{"formula": "orthorhombic ordered W0.5Mo0.5Se2", "sg": "Pmma", "case": "nanosheet, 2 ML", "xc": "GGA-PBE", "electron affinity [eV]": 3.84}
{"formula": "orthorhombic stannous oxide", "sg": "Pmn21", "case": "nanosheet, 3 ML", "observed": "SnO (P4/nmm): electron affinity 3.8 eV (printed film about 4 nm thick, UPS)", "xc": "DFT-LDA", "electron affinity [eV]": 3.50}
{"formula": "rhombohedral ordered In0.4Ga0.6As (11-20) surface", "sg": "R3m", "case": "6.2 Å slab", "xc": "GGA-PBEsol", "electron affinity [eV]": 4.72}
{"formula": "GeTe", "case": "(11-20) film, about 13 Å thick, with Cd for the outermost Ge", "xc": "PBE0@PBE", "electron affinity [eV]": 3.81}